Computed values

crystal & space group & case & method & density of states within about 0.4 eV of the Fermi level [states/eV per atom] \\
\hline
TiReSi & P31m & Ag substituting for Re, 1 in 9 & r²SCAN & 0.314 \\
BaTaAu4Al4 & P4mm & neutral Au-on-Al antisite (site 2 of 3), 30-atom cell & vdW-DF-C09 & 0.496 \\